Computed values

Calculations on a free-standing (001) film of 12 cation layers cut from polar orthorhombic (Pca21) ZrO2 (polar axis c, with 2 H2O taken up on each face and 1 × (H⁺ taken off on the positive face and H⁺ added on the negative face) per 27 Å² cell) with r²SCAN on r²SCAN+rVV10 geometries (remark: not checked against measurements) yield a specific surface energy (mean of both faces, relative to the crystal and free H2O at 0 K) of -0.23 J m-2, a relative energy (references: bulk monoclinic P21/c and free H2O, 0 K) of 18.8 meV per cation and a total energy of the corresponding bulk phase relative to the bulk m-phase (P21/c) of 50.0 meV per cation.
With LDA on r²SCAN+rVV10 geometries, we obtain for a free-standing (100) film of 7 cation layers cut from polar orthorhombic (Pmn21) HfO2 (indexed on a 3.4 × 5.1 × 3.8 Å cell, bare) (remark: not checked against measurements; it may have no barrier to the lower form; only metastable) a specific surface energy (mean of both faces) of 2.09 J m-2, an energy above the bulk monoclinic (P21/c) polymorph of 826.1 meV per cation and a size of the vacuum-level shift from one face to the other of 0.00 eV.
With r²SCAN on r²SCAN+rVV10 geometries, we obtain for an unsupported 8-cation-layer Hf0.5Zr0.5O2 (110) slab cleaved from the monoclinic P21/c phase (Hf and Zr occupying alternate planes, 1×2 surface unit cell, adsorbate-free) (remark: not checked against measurements) a specific surface energy (mean of both faces) of 1.57 J m-2, an energy above the bulk monoclinic (P21/c) polymorph of 469.4 meV per cation, a total energy of the corresponding bulk phase relative to the bulk m-phase (P21/c) of 0.3 meV per cation and a size of the vacuum-level shift from one face to the other of 0.04 eV.